{"formula": "monoclinic B3FeNi3", "sg": "Cc", "xc": "SevenNet-l3i5 (machine-learned potential)", "atomic volume [Å3/atom]": 9}
{"formula": "monoclinic Ge4O12TiZr", "sg": "C2", "case": "strained +1.2% in shear between [001] and [010]", "xc": "GGA-PBE", "remark": "doubtful", "shortest Ge–neighbor distance in the first coordination shell [Å]": 1.761}